DFT results

the gas-phase dissociation Co(SiH3) → Co + SiH3 was studied in B2GP-PLYP-D3(BJ)//ωB97X-D3(BJ) (remark: not checked against measurements), where its bond dissociation energy at 0 K equals 2.51 eV.
Zn on Ga's site next to a vacancy of O in InGaZnO4 (P2/m) (with its cations ordered, in its lowest form at each charge) was studied in r2SCAN (remark: not checked against measurements), where its relaxation volume (charge +1, Fermi level at the valence band top) equals 4.5 Å³, its relaxation volume (charge +1, Fermi level at the conduction band bottom) equals 7.7 Å³, its slope of the formation energy with tensile biaxial strain in the (001) plane (charge +1, Fermi level at the valence band top) equals -73 meV/% and its slope of the formation energy with tensile strain under uniaxial stress along [100] (charge +1, Fermi level at the valence band top) equals -43 meV/%.
gaseous MoOFCl (name: chlorofluorooxomolybdenum) was studied in ωB97X-D3(BJ), where its harmonic wavenumber (mode 1 of 6 in ascending order) equals 135 cm-1, its harmonic wavenumber (mode 2 of 6 in ascending order) equals 137 cm-1, its harmonic wavenumber (mode 3 of 6 in ascending order) equals 213 cm-1, its harmonic wavenumber (mode 4 of 6 in ascending order) equals 424 cm-1, its harmonic wavenumber (mode 5 of 6 in ascending order) equals 666 cm-1 and its harmonic wavenumber (mode 6 of 6 in ascending order) equals 1108 cm-1.
The etch step (*N)2(*NCl)GaCl → the surface without it + GaCl(g) (GaCl leaving; once the site has reacted with 1 Cl2) on bare GaN(10-10) (0.99 nm² cell) was studied in r2SCAN+rVV10 (remark: not checked against measurements), where its reaction energy (to the separated products) equals 6.48 eV.